When Ti5In3 (Cmmm) is calculated with DFT-PBEsol, the DOS within ~0.2 eV of E_F is 1.216 states/eV per atom. We ran DFT-PBEsol on Ru2Co2Cu2AlGa (P4mm, #99) and found that its mean atomic volume is 12.1 Å^3/atom. We ran MACE-MPA-0 (machine-learned potential) on BaSrCo4O8 (P-3, #147) and found that its mean atomic volume is 14.8 Å^3/atom. When Ti2Cu7 (Fmmm) is calculated with DFT-PBEsol, the mean atomic volume is 12.5 Å^3/atom.